amorphous mixed oxide of indium, gallium and zinc in the atomic proportions 1:4:1, Ga atom (bonded to 4 O at 1.78 to 1.94 Å), pristine structure from quench run 6 by HSE06 on r2SCAN geometries (remark: such values missed their lab check; a learned potential made the glass) → gallium-71 quadrupolar coupling C_Q 25.0 MHz